compound  space group  system  theory  remark  result
SrY$_2$S$_3$  Immm  -  DFT-HSE06  -  electronic density of states near the Fermi level (within about 0.2 eV) 0.296 states/eV per atom
CrV$_2$NbN$_4$  C2/m  -  OFR2  -  electronic density of states near the Fermi level (within about 0.2 eV) 0.471 states/eV per atom; spin polarization near E$_F$ 2.26 %; largest local magnetic moment (spin contribution) 2.278 μ_B
RuPt4Ni3  I4/mmm  -  DFT-HSE06  -  electronic density of states near the Fermi level (within about 0.2 eV) 0.236 states/eV per atom; spin polarization near E$_F$ -20.09 %; largest local magnetic moment (spin contribution) 2.539 μ_B
SrLa2Cu3Ag3  P-62m  -1.6% uniaxial strain along [11-20]  DFT-PBEsol  -  electronic density of states near the Fermi level (within about 0.2 eV) 0.637 states/eV per atom; elastic strain energy 0.766 meV per atom; uniaxial stress (+ tensile, − compressive) -0.723 GPa
BaCa2Zn2CdSn  R3m  -  LAK  -  electronic density of states near the Fermi level (within about 0.2 eV) 0.626 states/eV per atom
HfPt  Pmma  -  TM  -  electronic density of states near the Fermi level (within about 0.2 eV) 0.831 states/eV per atom; average band velocity magnitude at E$_F$ 4.462 10⁵ m/s
PdCu$_2$Al$_3$  P4/mmm  (001) plane strained biaxially by +0.8%  r2SCAN-L  -  electronic density of states near the Fermi level (within about 0.2 eV) 0.255 states/eV per atom; elastic strain energy 0.551 meV per atom; average in-plane stress (σ$_{xx}$ + σ$_{yy}$)/2 (tensile > 0) 1.162 GPa
TiV3C3  R3m  -3% biaxial strain in the (0001) plane  r2SCAN+rVV10  -  electronic density of states near the Fermi level (within about 0.2 eV) 0.597 states/eV per atom
MnCoNiAu$_6$  Cm  -  DFT-r2SCAN  -  electronic density of states near the Fermi level (within about 0.2 eV) 0.473 states/eV per atom; spin polarization near E$_F$ -36.38 %; largest local magnetic moment (spin contribution) 4.280 μ_B
Nb$_3$TaVN$_5$  Cm  (001) plane strained biaxially by +2%  DFT-r2SCAN  doubtful: the average over energy may be far from the value at the Fermi level itself, and can even change the other way  electronic density of states near the Fermi level (within about 0.2 eV) 0.090 states/eV per atom
CoMn  P3m1  +2.4% equibiaxial strain in (10$\bar{1}$0), other strain components zero  r2SCAN-L  doubtful  electronic density of states near the Fermi level (within about 0.2 eV) 1.159 states/eV per atom; average band velocity magnitude at E$_F$ 2.545 10⁵ m/s; spin polarization near E$_F$ -19.18 %; largest local magnetic moment (spin contribution) 1.630 μ_B
MoPt$_3$Si$_5$  P3m1  -  r2SCAN+rVV10  -  electronic density of states near the Fermi level (within about 0.2 eV) 0.441 states/eV per atom
PbHgTe2  P4/mmm  -  DFT (LDA)  -  electronic density of states near the Fermi level (within about 0.2 eV) 0.574 states/eV per atom
Ni$_2$In  Cmcm  +1.5% uniaxial strain parallel to [100]  DFT-PBEsol  -  electronic density of states near the Fermi level (within about 0.2 eV) 0.706 states/eV per atom; elastic strain energy 0.483 meV per atom; uniaxial stress (+ tensile, − compressive) 0.943 GPa
Hg$_5$S$_2$SeTe$_2$  C2/m  constrained to the Sn$_5$S$_2$SeTe$_2$ lattice  DFT-PBEsol  -  electronic density of states near the Fermi level (within about 0.2 eV) 0.411 states/eV per atom
TiPt2SSe5  P3m1  -  rev-vdW-DF2  -  electronic density of states near the Fermi level (within about 0.2 eV) 0.229 states/eV per atom
tantalum diselenide  Fmm2  (010) plane strained biaxially by -1%  r2SCAN-L  -  electronic density of states near the Fermi level (within about 0.2 eV) 0.802 states/eV per atom; average band velocity magnitude at E$_F$ 2.589 10⁵ m/s
La$_4$Rh$_4$InGa  C2/m  -  optPBE-vdW  -  electronic density of states near the Fermi level (within about 0.2 eV) 0.841 states/eV per atom
Ta$_3$ZrW$_2$C$_3$  P3m1  -  BEEF-vdW  -  electronic density of states near the Fermi level (within about 0.2 eV) 0.487 states/eV per atom
Cr$_4$NiGaC$_2$  P$\bar{6}$m2  +1.5% uniaxial strain parallel to [11$\bar{2}$0]  r2SCAN+rVV10  -  electronic density of states near the Fermi level (within about 0.2 eV) 0.966 states/eV per atom
MgMnSi  P4/nmm  +1.2% uniaxial strain along [001]  DFT-r2SCAN  -  electronic density of states near the Fermi level (within about 0.2 eV) 0.515 states/eV per atom; spin polarization near E$_F$ -24.03 %; largest local magnetic moment (spin contribution) 2.636 μ_B
Fe$_2$CdSi  P4/mmm  -  r2SCAN+SOC  -  electronic density of states near the Fermi level (within about 0.2 eV) 0.738 states/eV per atom; largest local magnetic moment (spin contribution) 2.050 μ_B; largest orbital moment magnitude on any atom 0.055 μ_B
Zr$_2$MoGe$_2$Si$_4$  C222  -  mBEEF  -  electronic density of states near the Fermi level (within about 0.2 eV) 0.265 states/eV per atom
Ti2NbSiGe5  #5  -  DFT-HSE06  -  electronic density of states near the Fermi level (within about 0.2 eV) 0.257 states/eV per atom